formula & space group & functional & result \\
\hline
Fe₂RuBr₈ & No. 12 & r²SCAN+U+rVV10 & magnetic moment 0.00 μB per atom \\
Ba₂SrYSe₄ & No. 10 & r²SCAN+rVV10 & worst-axis resistivity scaling figure of merit ρ0 × λ 37.8 ×10⁻¹⁶ Ω m² \\
CePtGa & No. 62 & r²SCAN & G 27.9 GPa; Young modulus 76.7 GPa; Poisson's ratio 0.37; ρ 10.8 g cm⁻³; bulk modulus of elasticity 99.1 GPa; universal elastic anisotropy index 0.69 \\
Y₂Pt₂In₃ & No. 12 & r²SCAN & unscreened free-carrier plasma energy ħω_p 4.08 eV; lowest unscreened intraband plasma energy over electric-field directions 3.76 eV; lowest bulk plasmon energy 12.49 eV; −ε1/ε2 at 633 nm 0.29; opaque-surface solar absorptance α_sol 40 %; T_vis of a 10 nm film 29 % \\
Sc₂Ga & No. 194 & r²SCAN & magnetic moment 0.30 μB per atom \\
BaCe(CO3)2F & R-3m & r²SCAN+U & electron occupation of the 2p subshell per carbon atom 1.3; occupied C 2p band center relative to the valence band maximum -8.07 eV; electron occupation of the 2p subshell per oxygen atom 4.7; occupied O 2p band center relative to the valence band maximum -5.23 eV; electron occupation of the 2p subshell per fluorine atom 5.6; occupied F 2p band center relative to the valence band maximum -4.66 eV \\
Cr₂S₂IBr & No. 25 & r²SCAN+rVV10 & magnetic moment 1.00 μB per atom \\
Li₃PdPu₂Se₆ & No. 12 & r²SCAN & normalized first moment of the occupied Se 4p projected density of states about EF -2.73 eV \\
NbFe₈Al₃ & No. 156 & r²SCAN & DOS(EF) 0.56 per eV per atom \\
LiCoMnO₄ & No. 74 & r²SCAN+U shifted to the HSE06 gap & static refractive index n(0) 2.31; clamped-ion dielectric permittivity ε(∞) 5.35; 589 nm refractive index 2.43; birefringence Δn at long wavelengths 0.055; double refraction for 589 nm light 0.069; Abbe number 15 \\
Rb₂LiCu₃F₁₂ & No. 166 & r²SCAN & atomic volume 14.0 Å³/atom \\
Sr2Nb2O5N & P4/mmm & r²SCAN & colour parameter L* 34; a* (CIELAB colour) -4; b* value -13; metric chroma C*ab 13 \\